Simulation summary

compound, case, method, remark, initial-state O 1s binding-energy shift (relative to its element's mean in the defect-free film) [eV], initial-state O 1s binding-energy shift (relative to the same atom without the defect) [eV]
amorphous InGaZnO4 of low density (5.24 g/cm³), "O atom (bonded to 1 In, 1 Ga and 2 Zn; 3.43 Å from the defect) at an O vacancy holding one H (charge -1; as H on metal; the missing O was bonded to 1 Ga and 2 Zn; nearest metals Zn at 1.3 Å, Zn at 1.6 Å, Ga at 1.7 Å, In at 3.1 Å and Zn at 3.5 Å)", DFT-r2SCAN, "not checked against measurements; a learned potential made the glass; metals trap two of the electrons, and in HSE06 such forms are almost never as stable as charge +1; without the cell's charged background, about 0.2 eV higher per unit of positive charge; with the core hole its sign may differ", 0.14, 0.12